rVV10 predicts that a neutral Cu interstitial in WTaS3Se in P3m1 (36-atom cell) has a density of states within about 0.4 eV of the Fermi level of 0.455 states/eV per atom.
DFT-PBEsol predicts that a neutral Nb vacancy in HfNbCN in R3m (28-atom cell) has a density of states within about 0.4 eV of the Fermi level of 0.254 states/eV per atom.
DFT-PBE predicts that scandium on the tantalum site (Sc_Ta) (site 2 of 2) in orthorhombic TiTa₃C₄ in Pmmm, No. 47 (1-in-12 replacement) has a density of states within about 0.4 eV of the Fermi level of 0.296 states/eV per atom.
DFT (LDA) predicts that a neutral calcium monovacancy (V_Ca) in hexagonal Na₄CaCS in P-6m2, No. 187 (28-atom simulation cell) (remark: doubtful) has a density of states within about 0.4 eV of the Fermi level of 0.313 states/eV per atom.
MS2 predicts that a neutral aluminum monovacancy (V_Al) in cubic RuCoNiAl in F-43m, No. 216 (32-atom simulation cell) has a density of states within about 0.4 eV of the Fermi level of 0.799 states/eV per atom, a spin polarisation near the Fermi level of -10.56 %, a net spin moment of the cell of 21.97 μB and a largest spin moment on one atom of 1.587 μB.
DFT-PBE gives zinc on the cobalt site (Zn_Co) (next to 8 Co and 4 Mn) in tetragonal MnCo₆Pt in P4/mmm, No. 123 (doped with 16.7% zinc) a density of states within about 0.4 eV of the Fermi level of 1.126 states/eV per atom, a spin polarisation near the Fermi level of -44.90 %, a net spin moment of the cell of 11.44 μB and a largest spin moment on one atom of 2.902 μB.
RPBE gives Ni substituting for Fe in bcc Fe in Im-3m (12.5% Ni) a density of states within about 0.4 eV of the Fermi level of 0.885 states/eV per atom, a spin polarisation near the Fermi level of -32.79 %, a net spin moment of the cell of 18.89 μB and a largest spin moment on one atom of 2.680 μB.
GFN1-xTB (tight binding) predicts that nitrogen on the oxygen site (N_O) in cubic TiO (titanium(II) oxide) in Pm-3m, No. 221 (1-in-12 replacement) has a density of states within about 0.4 eV of the Fermi level of 1.507 states/eV per atom.
GFN1-xTB (tight binding) predicts that Sb substituting for Se (next to 3 Nb) in NbWS2Se2 in P3m1 (25% Sb) has a density of states within about 0.4 eV of the Fermi level of 0.613 states/eV per atom.
DFT (LDA) predicts that W3GeSi5 in Cm has a density of states within about 0.4 eV of the Fermi level of 0.160 states/eV per atom.
DFT-PBE gives aluminum on the silicon site (Al_Si) (site 1 of 8) in monoclinic ordered Ta₀.₅Nb₀.₅Si₂ in P2, No. 3 (doped with 4.17% aluminum) a density of states within about 0.4 eV of the Fermi level of 0.305 states/eV per atom.
LAK predicts that monoclinic PtPd₂NiSiGe₃ in Pm, No. 6 has a density of states within about 0.4 eV of the Fermi level of 0.259 states/eV per atom.
DFT-PBE predicts that a neutral zirconium-on-titanium antisite (Zr_Ti) in trigonal HfZrTiN₃ in P3m1, No. 156 (24-atom simulation cell) has a density of states within about 0.4 eV of the Fermi level of 0.326 states/eV per atom.
DFT-PBE gives NiAs-type chromium(II) telluride in P6₃/mmc, No. 194 a density of states within about 0.4 eV of the Fermi level of 0.566 states/eV per atom, a spin polarisation near the Fermi level of 44.36 % and a largest spin moment on one atom of 4.082 μB. In the lab, it shows an ordered moment of 2.45 μB (NiAs type, for Cr).
DFT-r2SCAN gives D023 zirconium trialuminide in I4/mmm, No. 139 a density of states within about 0.4 eV of the Fermi level of 0.255 states/eV per atom.
GFN1-xTB (tight binding) gives orthorhombic SnSi₃CGe₃ in Pmm2, No. 25 a density of states within about 0.4 eV of the Fermi level of 0.143 states/eV per atom.
optB88-vdW gives tetragonal Au₂ZnSnTe₄ in I-42m, No. 121 a density of states within about 0.4 eV of the Fermi level of 0.261 states/eV per atom.
BLYP gives cubic Sr₄Bi₃ in I-43d, No. 220 (remark: doubtful) a density of states within about 0.4 eV of the Fermi level of 0.579 states/eV per atom.
r²SCAN+rVV10 predicts that nitrogen on the carbon site (N_C) in rhombohedral Zr₃C₂ in R-3c, No. 167 (doped with 25% nitrogen) has a density of states within about 0.4 eV of the Fermi level of 0.593 states/eV per atom.
DFT-r2SCAN predicts that a neutral silicon-on-germanium antisite (Si_Ge) in monoclinic GeSi₃C₃Sn in Cm, No. 8 (32-atom simulation cell) has a density of states within about 0.4 eV of the Fermi level of 0.066 states/eV per atom.
DFT-PBE predicts that neutral interstitial tin (Snᵢ) in tetragonal CaZrIn₃Sn₃ in P4mm, No. 99 (32-atom simulation cell) has a density of states within about 0.4 eV of the Fermi level of 0.523 states/eV per atom.
DFT-PBE gives Hf substituting for Zr in ZrWC2 in P-6m2 (11.1% Hf) a density of states within about 0.4 eV of the Fermi level of 0.569 states/eV per atom.
vdW-DF-C09 predicts that a neutral selenium monovacancy (V_Se) (site 2 of 2) in hexagonal NbSe₂ (niobium(IV) selenide) in P6₃/mmc, No. 194 (36-atom simulation cell) has a density of states within about 0.4 eV of the Fermi level of 0.569 states/eV per atom.
DFT-PBE gives a neutral Cu-on-Pt antisite in L11 PtCu in R-3m (32-atom cell) a density of states within about 0.4 eV of the Fermi level of 0.520 states/eV per atom.